Computed values

[SevenNet-l3i5 (machine-learned potential)] Mg5ZnO6 in P31m, trigonal: ΔE_mix vs. P63mc ZnO and P63mc MgO = -4.514 meV/atom